Na2RhAs (Cmcm), no spin by DFT (r2SCAN) => computed band gap 0.00 eV
orthorhombic LaBiS3 (No. 62) by DFT (r2SCAN) => average volume per atom 25.3 Å³/atom
orthorhombic Ra3BiO3Br3 (No. 62) by r²SCAN+rVV10 => formation energy -2.40 eV atom⁻¹
Th2N2Te3 (Immm) by r²SCAN+rVV10 => formation energy -1.44 eV atom⁻¹